First-principles data

## fluorite ceria, under uniaxial strain of +3% in the [111] direction
PBE+D3 results
elastic strain energy: 4.958 meV atom⁻¹
uniaxial normal stress (compression negative): 3.885 GPa

## I2MoN2W (P-6m2)
r2SCAN+rVV10 results
calculated band-gap energy: 0.00 eV